Calculated properties

tetragonal WSi2 by DFT (r2SCAN) -> E_f -0.31 eV/atom; vs observed: formation enthalpy = -92.9 kJ/mol (tetragonal)
InSe: monolayer InSe with 2 O and 1 H added, and 1 In and 1 Se removed, structure 2bf3a0 by our DFT code (PBEsol) -> ΔE vs. initial structure -0.24 eV
SnS, doped with 10^19.95 cm⁻³ Na, grown at 700 °C with anion share 1 by VASP (PBEsol with hybrid band edges) -> log10 of the hole concentration in cm⁻³ 20.06, EA − EV 0.00140 eV, log10 of the number of compensating elementary charges per cm³ 15.37, dopant supersaturation -0.274 eV
LaIn2 (Imma) by DFT (r2SCAN) -> crystallographic density Dx 7.17 g/cc, E_compound − E_competing phases -18 meV/atom, E_coh 3.58 eV/atom, DOS at the Fermi level 0.43 per eV per atom
MgTaN2 (R-3m, rhombohedral) by DFT (r2SCAN) -> volume per atom 10.4 A^3/atom
GaN: GaN with 2 N added, in charge state +1, structure 9b385c by our DFT code (PBEsol) -> ΔE vs. initial structure -0.31 eV
Ba2RhTaO6 (Fm-3m, cubic) by hybrid DFT (HSE06) -> K_HSE06 182 GPa, HSE06 shear modulus G 107 GPa, Young's modulus calculated with HSE06 267 GPa
CsCdScTe3 (Cmcm, orthorhombic) by the study of doping limits (r2SCAN+rVV10, against HSE06's band edges) -> p-type Fermi-level pinning energy above the valence-band maximum -0.20 eV, n-type doping limit below the CBM 0.40 eV
ZnPoO3 (R3c, rhombohedral) by hybrid DFT (HSE06) -> calculated VBM–CBM gap 4.33 eV
H3C–Si–Si(O)–Br dimers at +1.5% strain by DFT (PBE) -> strain and steric energy 0.90 eV per dimer
PrP5 (P21/m) by a learned potential, on slabs that it relaxed and DFT didn't -> weighted surface energy ⟨γ⟩ from the Wulff construction (slabs optimised with an ML potential, not with DFT) 0.96 J m-2, relative area of the predominant {hkl} family on the equilibrium crystal shape (ECS), from MLIP-optimized slabs without DFT reoptimization 23 %, equilibrium crystal shape (ECS) flatness (slabs relaxed by ML potential, not DFT) 1.27, elongation of the Wulff construction from slabs optimized with a machine learning interatomic potential but not with DFT 1.07, equilibrium morphology sphericity (slabs optimised by ML potential, not by DFT) 0.94
(103) Rh6SiAsP surface (I4mm, tetragonal) by RPBE -> DFT-RPBE adsorption energy E_ads of N 1.49 eV, DFT-RPBE adsorption energy E_ads of O 1.00 eV, difference in energy of adsorption (N minus O) at the GGA-RPBE level 0.49 eV
Ac2BiI2 (P-3m1) by vdW-DF3-opt2 -> volume per atom 43.0 A^3/atom
AgAlP2S6 (C2, monoclinic) by rev-vdW-DF2 -> crystallographic density Dx 3.18 g/cc, E_compound − E_competing phases -15 meV/atom
YbC6 (P63/mmc, hexagonal) by r2SCAN+rVV10 -> volume per atom 10.1 A^3/atom
1.15 µm of GeSi, doped to 1e15 cm⁻³ by VASP (mBJ) -> reverse breakdown voltage VBR 33.9 V, e⁻ drift velocity at breakdown 0.780 10⁷ cm/s, field for a hole ionization rate of 10⁴ cm⁻¹ 0.316 MV/cm